First-principles data

compound & case & functional & shortest adsorbate–surface H–Ir distance [Å] \\
\hline
H$_{2}$ on Ir(111) bearing a (2×2) quarter layer of O at fcc sites & coverage 0.98 per nm², reacted: split into 2 × H (on Ir), 1 H-H bond opened & rev-vdW-DF2 & 1.60 \\